Rh2VSn (space group I4/mmm), double counting: fixed, kelvin: 600
functional: r²SCAN+DMFT at 600 K with a fixed double counting
magnetic ions' share of the states at the poorer edge of the gap by DMFT, taken as 0 if there is no gap or a wide band sets it: 0.00 %

MnFe3Si4 (space group R3), double counting: fixed, kelvin: 600
functional: r²SCAN+DMFT at 600 K with a fixed double counting
magnetic ions' share of the states at the poorer edge of the gap by DMFT, taken as 0 if there is no gap or a wide band sets it: 0.00 %

Hf2Mn3Ge (space group P6_3/mmc), double counting: fixed, kelvin: 600
functional: r²SCAN+DMFT at 600 K with a fixed double counting
magnetic ions' share of the states at the poorer edge of the gap by DMFT, taken as 0 if there is no gap or a wide band sets it: 0.00 %

cubic double perovskite Ba2CaOsO6, u: 7.5, double counting: following, kelvin: 600
functional: r²SCAN+DMFT at 600 K with U = 7.5 eV
magnetic ions' share of the states at the poorer edge of the gap by DMFT, taken as 0 if there is no gap or a wide band sets it: 0.00 %

NbMnP (space group Pnma), double counting: fixed, kelvin: 600
functional: r²SCAN+DMFT at 600 K with a fixed double counting
magnetic ions' share of the states at the poorer edge of the gap by DMFT, taken as 0 if there is no gap or a wide band sets it: 0.00 %

Ni8Al (space group I4/mmm), double counting: fixed, kelvin: 600
functional: r²SCAN+DMFT at 600 K with a fixed double counting
magnetic ions' share of the states at the poorer edge of the gap by DMFT, taken as 0 if there is no gap or a wide band sets it: 0.00 %

Ni13Pt2 (space group P-1), double counting: fixed, kelvin: 600
functional: r²SCAN+DMFT at 600 K with a fixed double counting
magnetic ions' share of the states at the poorer edge of the gap by DMFT, taken as 0 if there is no gap or a wide band sets it: 0.00 %

FeNiPt2 (space group P4/mmm), double counting: fixed, kelvin: 600
functional: r²SCAN+DMFT at 600 K with a fixed double counting
magnetic ions' share of the states at the poorer edge of the gap by DMFT, taken as 0 if there is no gap or a wide band sets it: 0.00 %